Sc₃PTe (P2₁/m, monoclinic)
functional: PET-MAD-S 1.6 (machine-learned potential)
volume: 21.7 A^3/atom

PrCd₂, (101̄0) thin film, approx. thickness 9 Å, Li instead of the outermost Cd
functional: r2SCAN
magnetic moment per atom: 1.10 Bohr magnetons per atom

Ag₃PSe₄(100) surface (Pmn2₁, orthorhombic), 3.9-Å-thick slab
functional: r2SCAN
CBM depth below vacuum: 3.99 eV

Sc8C3NS3 (R-3m)
functional: r2SCAN+SOC
mean density of states in a window of roughly ±0.4 eV centred on EF: 0.295 states/eV per atom

RhPdAs(101̄0) surface (P6̄2m, hexagonal), 5.6-Å-thick slab
functional: HSE06
calculated band gap Eg: 0.00 eV

ScRh3 (Pm-3m), (111) surface, 4.5 Å film
functional: rVV10
remark: doubtful: it includes the strain energy of another functional's geometry
E_surf: 2.07 J m⁻²

SnGeSe₄ (P1, triclinic)
functional: r2SCAN0
remark: doubtful: it includes the strain energy of another functional's geometry
mixing energy relative to GeSe₂ and SnSe₂ in the Fdd2 structure: 9.393 meV/atom

Y₄Zr₄BiSb₃ (Amm2, orthorhombic)
functional: r2SCAN
mean density of states in a window of roughly ±0.4 eV centred on EF: 0.898 states/eV per atom
mixing energy relative to YZrSb and YZrBi in the I4/mmm structure: 1.192 meV/atom

Sc8GaB18 (C2/c), middle pair
functional: HSE06
remark: doubtful: it includes the strain energy of another functional's geometry
E(pair) − E(isolated defects): 0.027 eV

BaNbRhO6 (P312), (11-20) surface, 10.5 Å film
functional: HSE06
CBM depth below vacuum: 5.19 eV

In₇GaSe₅S₃, two-dimensional (2D) nanosheet
functional: HSE06
calculated widest DOS gap near the Fermi level EF: 2.347 eV
calculated ε(lowest unoccupied) − ε(highest occupied): 2.347 eV

MgHgZnS₃ (C2, monoclinic), point defect Bi_Hg, 1-in-5 replacement
functional: vdW-DF3-opt1
remark: doubtful: a missing or small moment may come from starting with too little spin, or none
calculated widest DOS gap near the Fermi level EF: 1.366 eV
calculated ε(lowest unoccupied) − ε(highest occupied): 0.000 eV

In2GaTe2Se (Imm2)
functional: PET-OMAD-S (machine-learned potential)
remark: without LO-TO splitting
ω_max(Γ): 142 cm^-1

Ti₆TaIn₅(010) surface (Cmmm, orthorhombic), 6.6-Å-thick slab
functional: vdW-DF2
work function Φ: 4.08 eV

ZrSn₄S₁₀ (C2/m, monoclinic)
functional: r2SCAN+D3(BJ)
direction-averaged hole mass mh (harmonic mean): 0.680 m₀

Cu (Fm-3m), Mn substituting for Cu, 3.7% Mn
functional: SCAN+rVV10
mean density of states in a window of roughly ±0.4 eV centred on EF: 0.286 states/eV per atom
spin polarization around the Fermi energy: -6.54 %
net spin magnetisation per cell: 4.643 μB
highest spin moment of any atom: 4.006 μB

SrY2F8 (C2)
functional: GLLB-SC
calculated band gap Eg: 12.04 eV

Sc₃InN₄ (Pmmn, orthorhombic)
functional: r2SCAN+D3(BJ)-ATM+SOC
volume: 11.6 A^3/atom

RbInPo(001) surface (Cmcm, orthorhombic), 5.5-Å-thick slab
functional: HSE06
calculated band gap Eg: 1.40 eV

delafossite copper indium oxide, point defect Zr_Cu, 1-in-13 replacement
functional: r2SCAN+D3(BJ)-ATM
calculated widest DOS gap near the Fermi level EF: 0.435 eV
calculated ε(lowest unoccupied) − ε(highest occupied): 0.000 eV

K3Ag2F7 (Ccce)
functional: MS-PBEl
remark: doubtful: it includes the strain energy of another functional's geometry
E_form: -1.89 eV per atom

CaScAuTe₃ (P2₁/m, monoclinic)
functional: HISS
me*: 0.40 m₀

AgCu₂Al₄(100) surface (I4mm, tetragonal), 4.1-Å-thick slab
functional: HSEsol
remark: doubtful: the cell's symmetry or starting geometry may have kept it from a lower structure
work function Φ: 4.24 eV

HfNb₂Al₂ (P4/mbm, tetragonal)
functional: HISS
mean density of states in a window of roughly ±0.4 eV centred on EF: 0.462 states/eV per atom

SrCaNI (R3̄m, rhombohedral)
functional: HSE06
volume: 24.8 A^3/atom

Zr₂VN₃(010) surface (Immm, orthorhombic), 8.9-Å-thick slab
functional: PBEsol
magnetic moment per atom: 0.00 Bohr magnetons per atom

HfTaS₂Se₂ (Cm, monoclinic), two-dimensional (2D) nanosheet, 1-layer slab
functional: r2SCAN+D3(BJ)
E_form: -1.27 eV per atom

Ba3Pt4Sn4 (I-43m), Sb substituting for Sn, 12.5% Sb
functional: optB88-vdW
mean density of states in a window of roughly ±0.4 eV centred on EF: 0.579 states/eV per atom

SrCaAuZn (Amm2, orthorhombic)
functional: PET-OMAD-S (machine-learned potential)
minimum optical phonon frequency ω_min at the Γ point (imaginary modes negative): 79.15 cm^-1

SrCa₄O₅(010) surface (C2/m, monoclinic), 5.1-Å-thick slab
functional: PBEsol
E_surf: 1.63 J m⁻²

VMo₂(001) surface (C2/m, monoclinic), 4.4-Å-thick slab
functional: PBEsol
mean density of states in a window of roughly ±0.2 eV centred on EF: 1.387 states/eV per atom

Ag₈Cu(0001) surface (R3̄, rhombohedral), 20.8-Å-thick slab
functional: HSE06
remark: doubtful: it includes the strain energy of another functional's geometry
E_surf: 0.76 J m⁻²